DFT results

- triclinic Mn3TlS5 [No. 2]: DFT-r2SCAN Tl-site Vzz -3.89 ×10²¹ V/m², electric field gradient asymmetry η at the thallium nucleus 0.37
- hexagonal Ni2ScSb [No. 194]: DFT-r2SCAN Sc-site Vzz -0.90 ×10²¹ V/m², electric field gradient asymmetry η at the scandium nucleus 0.00, magnitude of CQ(Sc) 4.77 MHz, highest Sc NQR frequency 1.02 MHz, Ni-site Vzz -3.24 ×10²¹ V/m², electric field gradient asymmetry η at the nickel nucleus 0.00
- CrSiSe2F [P4/mmm]: DFT-r2SCAN Cr-site Vzz -0.32 ×10²¹ V/m², electric field gradient asymmetry η at the chromium nucleus 0.00, magnitude of CQ(Cr) 1.17 MHz, highest Cr NQR frequency 0.585 MHz, Si-site Vzz 4.62 ×10²¹ V/m², electric field gradient asymmetry η at the silicon nucleus 0.00
- tetragonal SnAl2Ga2 [No. 127]: DFT-r2SCAN Ga-site Vzz -5.40 ×10²¹ V/m², electric field gradient asymmetry η at the gallium nucleus 0.17, magnitude of CQ(Ga) 22.3 MHz, highest Ga NQR frequency 11.2 MHz, Al-site Vzz -0.56 ×10²¹ V/m², electric field gradient asymmetry η at the aluminum nucleus 0.66
- monoclinic NiZnMg2O4 [No. 10]: r2SCAN+U Zn-site Vzz -0.21 ×10²¹ V/m², electric field gradient asymmetry η at the zinc nucleus 0.45, magnitude of CQ(Zn) 0.606 MHz, highest Zn NQR frequency 0.175 MHz, Ni-site Vzz 0.072 ×10²¹ V/m², electric field gradient asymmetry η at the nickel nucleus 0.57
- tetragonal Al3Zr12Sc [No. 123]: DFT-r2SCAN Sc-site Vzz -0.92 ×10²¹ V/m², electric field gradient asymmetry η at the scandium nucleus 0.00, magnitude of CQ(Sc) 4.91 MHz, highest Sc NQR frequency 1.05 MHz
- rhombohedral In4PtPd3 [No. 146]: DFT-r2SCAN Pd-site Vzz -0.77 ×10²¹ V/m², electric field gradient asymmetry η at the palladium nucleus 0.79, magnitude of CQ(Pd) 12.3 MHz, highest Pd NQR frequency 3.37 MHz
- orthorhombic PbNa2Br4 [No. 65]: r2SCAN+rVV10 Na-site Vzz 0.133 ×10²¹ V/m², electric field gradient asymmetry η at the sodium nucleus 0.18, magnitude of CQ(Na) 0.334 MHz, highest Na NQR frequency 0.168 MHz, Pb-site Vzz 1.74 ×10²¹ V/m², electric field gradient asymmetry η at the lead nucleus 0.28